{"compound": "pristine Rh(111)", "system": "surface Rh atom (bonded to 9 Rh, and to Cl of the adsorbate; level with the adsorbate-free surface's top heavy atom; one of 4 alike) beside the adsorbed product of the step SiCl4 → SiCl3* + Cl*, areal coverage of 1.01 per square nanometer", "method": "RPBE ΔSCF on r²SCAN+rVV10 geometries", "remark": "its lab check passed, but had no case like this; the product may have lower forms", "Rh 3d5/2 core-level binding energy relative to EF (calibrated against one experimental peak) [eV]": 306.88, "ΔBE(Rh 3d5/2) vs. the substrate peak [eV]": -0.34}